DFT results

Q: What does HSE06 give for N on O's site near the interface of amorphous Al2O3 on amorphous InGa3Zn2O8 (0.7 Å into the amorphous Al2O3 from interface 1, at a site bonded to 3 Al) (remark: one site in one model; a metastable level; includes a wider rearrangement of the stack; not converged with the cell's size; this method missed its lab check)?
A: The (+2/+1) charge transition level above the VBM of amorphous InGa₃Zn₂O₈ is 1.05 eV, the separation between the amorphous InGa₃Zn₂O₈ conduction-band edge and the +2/+1 trap level, EC − Et is 1.81 eV, the (+2/+1) charge transition level above the VBM of amorphous Al₂O₃ is 0.78 eV and the separation between the amorphous Al₂O₃ conduction-band edge and the +2/+1 trap level, EC − Et is 4.66 eV.

Task: estimate the HSE06 result for C_O near the a-HfO₂/a-InGa₃Zn₂O₈ interface (6.8 Å into the amorphous InGa3Zn2O8 from interface 2) (remark: one site in one model; one charge is only metastable; the glass itself may hold the carrier; includes a wider rearrangement of the stack; an unsure charge correction; its depth differs with its charge; this method missed its lab check).
Answer: (+4/+3) charge transition level above the VBM of amorphous InGa₃Zn₂O₈ 3.47 eV